First-principles data

Compound & System & Method & Remark & Isotropic part of the ⁴⁷Ti hyperfine tensor [MHz] \\
\hline
rutile TiO$_{2}$ & Ti-site Ta, charge 0, spin 1/2, about C2v symmetry, nucleus: Ti with 6 O at 1.86 to 2.03 Å, 2.86 Å from the atom with the most spin, the higher in isotropic coupling's size of 2 such & PBEsol on HSE06 geometries & hardly checked against measurements for such a metal; the defect's images may have set the spin's place; much of the isotropic part may be the PAW potential's error; the orbital term is left out, and may be large & 3.57 \\